AgLaF4 (P-6m2) by DFT-PBE -> calculated band gap 2.60 eV